Simulation summary

compound & space group & system & theory & remark & result \\
\hline
Nb-Ru-Ir compound Nb$_{4}$Ru$_{5}$Ir & P-1, No. 2 & (001) surface, slab thickness = 12.2 Å & DFT-PBEsol & - & density of states within about 0.2 eV of the Fermi level 0.869 states/eV per atom \\
Ga-Bi compound Ga$_{3}$Bi & P6$_{3}$/mmc, No. 194 & - & DFT (r2SCAN) & - & density of states within about 0.4 eV of the Fermi level 0.348 states/eV per atom \\
strontium platinum zinc germanide Sr$_{2}$Pt$_{3}$ZnGe$_{4}$ & C222, No. 21 & substitutional Sn on the Ge site (site 3 of 3), 1 of 12 replaced & DFT-PBEsol & - & density of states within about 0.4 eV of the Fermi level 0.414 states/eV per atom \\
Mg$_{2}$SSe (010) & Pmmn, No. 59 & slab thickness = 16.0 Å & DFT (LDA) & - & electron affinity 3.3 eV \\
tantalum niobium nitride Ta$_{2}$NbN$_{3}$ & Amm2, No. 38 & - & PET-OMat-S (machine-learned potential) & - & bulk modulus 335 GPa \\
Sc$_{2}$PAs & P4/mmm, No. 123 & neutral interstitial Li, 32-atom simulation cell & DFT (r2SCAN) & - & largest shift of a host atom 0.219 Å \\
Fr$_{2}$VOF$_{5}$ (100) & I4mm, No. 107 & slab thickness = 9.5 Å & HISS+SOC & - & ionization potential 9.4 eV \\
Mg-Ag-In compound MgAg$_{2}$In & Fm-3m, No. 225 & (110) surface, slab thickness = 7.0 Å & DFT (r2SCAN) & - & mean distance to the nearest neighbour 2.876 Å; distance between the film's outermost nuclei 5.125 Å; shortest distance between two atoms 2.853 Å \\
In-Cu-Au-Sn compound In$_{2}$CuAu$_{3}$Sn$_{3}$ & P3m1, No. 156 & (11-20) surface, slab thickness = 9.2 Å & PET-MAD-S 1.6 (machine-learned potential) & - & surface energy 0.7 J/m² \\
Rh & R-3m & (0001) surface, 6.5 Å film & hybrid DFT (HSE06) & doubtful: it includes the strain energy of another functional's geometry & surface energy 1.9 J/m² \\
ZnGePAs (010) & Cc, No. 9 & slab thickness = 11.8 Å & OFR2 & - & electron affinity 4.4 eV \\
niobium platinum silicide Nb$_{2}$PtSi$_{2}$ & P4/mbm, No. 127 & neutral Si vacancy, relative to the pure elements, supercell of 30 atoms & vdW-DF2 & doubtful: it includes the strain energy of another functional's geometry & formation energy 0.0 eV \\